Simulation summary

formula & space group & case & method & remark & result \\
\hline
non-crystalline In–Ga–Zn oxide with [In]:[Ga]:[Zn] = 1:3:6 & - & O atom (bonded to 1 Ga and 3 Zn; 3.62 Å from the defect) at interstitial H (charge -1; as H on metal; nearest metals Zn at 1.6 Å, Zn at 1.7 Å, Zn at 2.7 Å, Zn at 3.0 Å and Zn at 3.0 Å) & r²SCAN & not checked against measurements; a learned potential made the glass; usually not the lowest form at this charge; without the cell's charged background, about 0.2 eV higher per unit of positive charge; with the core hole its sign may differ & initial-state chemical shift of the O 1s binding energy from its mean in the defect-free film 0.18 eV; initial-state O 1s core-level shift (CLS) from the same atom's binding energy in the pristine structure -0.11 eV \\
4-layer stack of InSe in AbbA BccB CaaC BccB stacking & - & anion positions in capital letters, lowest atomic plane first & optB86b-vdW & not checked against measurements & a (fixed at the monolayer value) 4.022 angstrom; interlayer binding energy per unit area per interface 18.84 meV/Å^2; potential step (top vacuum minus bottom vacuum) -7.1 mV; out-of-plane polarization P_2D (positive upward) -0.063 pC/m \\
freestanding monolayer h-BN with Pb substituted at the B site & - & - & rev-vdW-DF2 & such values missed their lab check & charge-state transition level (+1/0) referenced to the VBM -0.39 eV; vacuum-aligned ε(+1/0) -6.36 eV; charge-state transition level (0/-1) referenced to the VBM 1.51 eV; vacuum-aligned ε(0/-1) -4.46 eV \\
alpha-quartz SiO2 & P3221 & Al on Si's site next to N on O's site, charge 0, spin 1, about C1 symmetry, nucleus: Si with 3 O at 1.59 Å and 1 N at 1.77 Å, 1.77 Å from the atom with the most spin & DD-PBE0 on HSE06 geometries & - & integrated spin magnetization in the atom's Voronoi volume 0.007 electrons \\
Ge & Fd-3m & relaxed [111] tensile loading at a fixed hydrostatic pressure of 8 GPa, with the pressurized crystal as the stress and strain reference & r²SCAN & - & volume strain ε_V in tension at ε = 15% 9.7 %; volume strain ε_V in tension at ε = 17.5% 10.9 %; volume strain ε_V in tension at ε = 20% 12.1 %; volume strain ε_V in tension at ε = 22.5% 13.0 %; volume strain ε_V in tension at ε = 25% 13.6 % \\
clean Pt(111) & - & reaction MoO2Cl2 → MoO2Cl* + Cl* at a full inhibitor layer of acetylacetone (enol) (bound by Hacac → C5H7O2* + ½ H2; 2.4 per nm²), less one molecule per cell,, cell footprint 1.67 nm², gas pressure set to 10 Pa & transition-state theory on r2SCAN+rVV10 & not checked against measurements; with estimated vibrations & Arrhenius activation energy E_a with the adsorbed state as initial state, T = 400 °C 0.14 eV; log10 of the frequency factor for reaction of the adsorbed molecule in s⁻¹ at 400 °C 13.2; base-10 logarithm of the unimolecular rate constant from the adsorbed state in s⁻¹ at 400 °C 12.1; log10(k_rev/s⁻¹) at 400 °C 12.2; log10(r_fwd / s⁻¹) per site at 400 °C, reverse reaction neglected 4.2 \\
amorphous InGaZnO4 with 6.9 OH per nm² & - & O atom (bonded to C, and to Ga of the surface) of intact adsorbed acetic acid, coverage 0.86 per nm² & HSE06 ΔSCF on r2SCAN+rVV10 geometries & its lab check passed, but had no case like this; one small patch, and a learned potential made the glass; the surface is metastable, as it has a lower form & O 1s XPS peak position on a binding-energy scale zeroed at the adsorbate-free surface's vacuum level and calibrated with one measured line 537.25 eV; O 1s chemical shift referenced to the substrate's own O 1s line 2.71 eV \\
gas-phase ion-pair formation e⁻ + Hf(NMe2)2(NEtMe) → Hf(NMe2)2⁻ + NEtMe⁺ (rearranged) + e⁻ & - & - & r2SCAN-D4//ωB97X-D3(BJ) & not checked against measurements & thermochemical threshold at 0 K 9.01 eV \\
HF/freestanding 1L-MoS2 with V_S in the top S plane at a concentration of 1 per 16 sites of that plane & - & molecularly adsorbed at 0.72 per nm² & ωB97M-V//r2SCAN+rVV10 & not checked against measurements & E_slab+ads − E_slab − E_ads,free -0.25 eV \\
a-InZnO (In:Zn = 1:2) & - & In atom (neighbours O at 2.08, 2.08, 2.09, 2.15 and 2.35 Å; nearest metal Zn at 3.10 Å; 4.42 Å from the defect) at an O vacancy (charge +1; the missing O was bonded to 4 In; nearest metals In at 1.9 Å, In at 2.1 Å, In at 2.5 Å, Zn at 2.9 Å and In at 2.9 Å) & r²SCAN & not checked against measurements; a learned potential made the glass; it may ionize in a larger cell; this method's Ga and In couplings were 30 to 70% too small in two measured radicals; the isotropic part lacks core polarization; this form is never the stable one in HSE06 & isotropic hyperfine constant A_iso of ¹¹⁵In 47.9 MHz; smallest-magnitude eigenvalue of the In-115 hyperfine matrix 47.2 MHz; principal ¹¹⁵In hyperfine coupling constant of intermediate magnitude 47.5 MHz; ¹¹⁵In hyperfine interaction along the principal axis of strongest coupling 49.0 MHz \\
a-InGaO (In:Ga = 2:1) & - & O atom (bonded to 2 In and 1 Ga; 3.49 Å from the defect) at interstitial H (charge -1; as H on metal; nearest metals In at 1.9 Å, In at 2.0 Å, In at 2.4 Å, Ga at 2.7 Å and Ga at 3.2 Å) & HSE06 on r2SCAN geometries & such values missed their lab check; a learned potential made the glass; usually not the lowest form at this charge & ¹⁷O quadrupole coupling C_Q (eQV_zz/h) 6.36 MHz \\
cubic BAs & F-43m & arsenic-site selenium, +1 charge state, excluding phonon scattering by free carriers & r2SCAN + T-matrix and Boltzmann transport & this method missed its lab check on dopants that give free carriers & threshold defect concentration (10% decrease in lattice thermal conductivity κ_lat, 300 K) 8.1e+18 per cm³; threshold defect concentration (50% decrease in lattice thermal conductivity κ_lat, 300 K) 9.3e+19 per cm³ \\